Q: What does an optimally tuned hybrid (PBE-based, with a spin-orbit correction) give for rhombohedral O6SZn7 (space group R3, #146)?
A: The calculated energy difference ΔE_g between the smallest direct and fundamental band gaps using the optimally tuned (OT) hybrid is 0.00 eV.

Task: estimate the an optimally tuned hybrid (PBE-based, with a spin-orbit correction) result for tetragonal CdO5Zn4 (space group I-4, #82).
Answer: calculated energy difference ΔE_g between the smallest direct and fundamental band gaps using the optimally tuned (OT) hybrid 0.00 eV

Q: What does an optimally tuned hybrid (PBE-based, with a spin-orbit correction) give for hexagonal Ga3InN4 (space group P63mc, #186)?
A: The calculated energy difference ΔE_g between the smallest direct and fundamental band gaps using the optimally tuned (OT) hybrid is 0.00 eV.

Q: What does an optimally tuned hybrid (PBE-based, with a spin-orbit correction) give for orthorhombic F5KNaNbO (space group Pna21, #33)?
A: The calculated energy difference ΔE_g between the smallest direct and fundamental band gaps using the optimally tuned (OT) hybrid is 0.00 eV.

Q: What does an optimally tuned hybrid (PBE-based) give for Sc6Si10O29 (space group P-1)?
A: The calculated energy difference ΔE_g between the smallest direct and fundamental band gaps using the optimally tuned (OT) hybrid is 0.21 eV, the optimally tuned short-range exact-exchange fraction is 33.9 % and the Wannier function spread (tuning orbital) is 0.92 Å².

Task: estimate the an optimally tuned hybrid (PBE-based) result for wurtzite BP (space group P63mc).
Answer: calculated energy difference ΔE_g between the smallest direct and fundamental band gaps using the optimally tuned (OT) hybrid 1.88 eV, optimally tuned short-range exact-exchange fraction 22.5 % and Wannier function spread (tuning orbital) 2.80 Å²

Q: What does an optimally tuned hybrid (PBE-based, with a spin-orbit correction) give for B2AsP (space group I-42d)?
A: The calculated energy difference ΔE_g between the smallest direct and fundamental band gaps using the optimally tuned (OT) hybrid is 0.19 eV.

Task: estimate the an optimally tuned hybrid (PBE-based, with a spin-orbit correction) result for CuInTe2 (space group I-42d).
Answer: calculated energy difference ΔE_g between the smallest direct and fundamental band gaps using the optimally tuned (OT) hybrid 0.00 eV

Task: estimate the an optimally tuned hybrid (PBE-based, with a spin-orbit correction) result for rock-salt MgSe.
Answer: calculated energy difference ΔE_g between the smallest direct and fundamental band gaps using the optimally tuned (OT) hybrid 0.98 eV

Task: estimate the an optimally tuned hybrid (PBE-based, with a spin-orbit correction) result for monoclinic AsGeIrPtS2 (space group Pc, #7).
Answer: calculated energy difference ΔE_g between the smallest direct and fundamental band gaps using the optimally tuned (OT) hybrid 0.47 eV

Q: What does an optimally tuned hybrid (PBE-based, with a spin-orbit correction) give for CdGeTe2 (space group P3m1)?
A: The calculated energy difference ΔE_g between the smallest direct and fundamental band gaps using the optimally tuned (OT) hybrid is 0.31 eV.

Q: What does an optimally tuned hybrid (PBE-based, with a spin-orbit correction) give for orthorhombic As2InRbZn (space group Pnma, #62)?
A: The calculated energy difference ΔE_g between the smallest direct and fundamental band gaps using the optimally tuned (OT) hybrid is 0.00 eV.

Task: estimate the an optimally tuned hybrid (PBE-based) result for brownmillerite-type Al2Ca2O5.
Answer: calculated energy difference ΔE_g between the smallest direct and fundamental band gaps using the optimally tuned (OT) hybrid 0.00 eV, optimally tuned short-range exact-exchange fraction 32.0 % and Wannier function spread (tuning orbital) 1.02 Å²

Task: estimate the an optimally tuned hybrid (PBE-based, with a spin-orbit correction) result for Be2GeSiN4 (space group I-4).
Answer: calculated energy difference ΔE_g between the smallest direct and fundamental band gaps using the optimally tuned (OT) hybrid 0.12 eV

Q: What does an optimally tuned hybrid (PBE-based) give for tetragonal Nd2NiO5Pd (space group P41, #76) (remark: 4f levels left out)?
A: The calculated energy difference ΔE_g between the smallest direct and fundamental band gaps using the optimally tuned (OT) hybrid is 0.03 eV, the optimally tuned short-range exact-exchange fraction is 13.0 % and the Wannier function spread (tuning orbital) is 0.92 Å².

Task: estimate the an optimally tuned hybrid (PBE-based, with a spin-orbit correction) result for wurtzite AsB.
Answer: calculated energy difference ΔE_g between the smallest direct and fundamental band gaps using the optimally tuned (OT) hybrid 1.17 eV